Crystal; Symmetry; Functional; Bulk elastic modulus [GPa]
Ba2 Cu1 O4 Pd1 Se2 Sr2; I4̄m2; HSE; 70
La2 Mg1 O6 Zr1; C2/m; GGA-PBEsol; 142
Ba1 Sn1 Sr1; F4̄3m; PET-MAD-S 1.6+D3(BJ) (machine-learned potential); 22
LaAg2Al3; P6/mmm; HSE; 85